First-principles data

Compound  Symmetry  measured  Method  ΔH$_f$ [eV/atom]
Y$_3$RuPt$_2$  P4/mmm  -  DFT (r2SCAN)  -1.0
Am5Ta2O12  C2/m  -  DFT (r2SCAN)  -3.2
Ti5Co2ZnIn2  P4/mbm  -  DFT (r2SCAN)  -0.2
Rb$_2$TcBr$_4$F$_2$  C2/m  -  r²SCAN+rVV10  -1.8
Sc$_3$Au$_4$Si$_4$  Immm  -  DFT (r2SCAN)  -0.6
CrF6TlZn  P312, trigonal  -  r²SCAN+U  -2.7
LiAcIr2Ga2  P-3m1  -  DFT (r2SCAN)  -0.7
SbHSF$_{10}$  P2$_1$/c  -  r²SCAN+rVV10  -2.1
Ba$_3$Zn$_2$In$_2$  C2/m  -  DFT (r2SCAN)  -0.4
BaPd$_{12}$Ge$_6$  R$\bar{3}$m  -  DFT (r2SCAN)  -0.5
LiPuCl$_5$  C2/c  -  r²SCAN+U  -2.0
Ti4VSiSb2  I4/mcm  -  DFT (r2SCAN)  -0.7
Cu$_2$ZnGa  Fm$\bar{3}$m  -  DFT (r2SCAN)  -0.1
K$_3$Ce$_3$ThSe$_8$  R$\bar{3}$m  -  r²SCAN+rVV10  -2.0
CaMnRhP$_2$  I$\bar{4}$m2  -  DFT (r2SCAN)  -1.0
K$_4$Zn$_3$PdF$_{12}$  Im$\bar{3}$m  -  DFT (r2SCAN)  -2.6
K$_2$NaMgBr$_5$  Cmc2$_1$  -  r²SCAN+rVV10  -1.8
Rb$_2$CaZn$_2$O$_4$  C2/m  -  DFT (r2SCAN)  -1.9
TaVW2S8  Pmm2  -  r²SCAN+rVV10  -1.0
antifluorite K2PtCl6  Fm-3m  formation enthalpy -299.5 kcal/mol, or -1.443 eV/atom (298 K)  r²SCAN+rVV10  -1.5
Mg$_5$Au$_4$Ga  P4/mmm  -  DFT (r2SCAN)  -0.5
K4HgAs2  R-3m  -  r²SCAN+rVV10  -0.5
Sr7YbIr2O12  R32  -  DFT (r2SCAN)  -2.6
Ba$_2$MnNpS$_6$  C2/m  -  DFT (r2SCAN)  -1.8